[one-shot HSE06 on r²SCAN+rVV10 orbitals and geometries] free-standing (01-11) film of 6 cation layers cut from hexagonal (P-3m1) La2O3, 2×1 slab with H₂O adsorbed on both sides, 3 per 55 Å² on each, indexed to a 3.9 × 3.9 × 6.1 Å cell (remark: not checked against measurements; sensitive to the arrangement of H; the k-mesh can miss a band edge): χ (bulk CBM, two-surface average) = 0.73 eV
[r²SCAN] amorphous oxide with a metal composition of In:Ga:Zn = 2:1:1, O atom (bonded to 3 In; 3.80 Å from the defect) at an O vacancy holding two H (charge +2; as one H on metal and a hydroxyl; the missing O was bonded to 2 In and 2 Zn; nearest metals Zn at 1.9 Å, In at 2.2 Å, In at 2.2 Å, Zn at 2.6 Å and Zn at 3.5 Å) (remark: such values missed their lab check; a learned potential made the glass): ¹⁷O quadrupolar coupling constant C_Q = 4.60 MHz, electric field gradient asymmetry parameter = 0.73
[harmonic transition-state theory on optB88-vdW//rev-vdW-DF2] dissociation of adsorbed CH₃NCH into adsorbed CH₃N and CH on Si-terminated hexagonal MoSi₂(101̄1) (remark: the same calculation in rev-vdW-DF2 missed its lab check on barriers; the barrier may be too low, as DFT didn't follow the whole path): lg(k_fwd/s⁻¹) at 200 °C = 2.5, lg(k_fwd/s⁻¹) at 300 °C = 4.4, lg(k_fwd/s⁻¹) at 400 °C = 5.7, log₁₀(k_−1/s⁻¹), reverse step, per site with θ = 1 for each reacting adsorbate, T = 300 °C = 1.0
[rev-vdW-DF2] otherwise pristine 2×1-reconstructed silicon (001) surface, band of the wag of SiH2 bonded to Ge and Si (one mode per cell) at the reacting site before the step SiH2* → SiH* + H* (bridging neighbouring atoms of two dimers in one row (Si and Ge)), cell area 2.4 nm²: harmonic normal-mode frequency = 613 cm⁻¹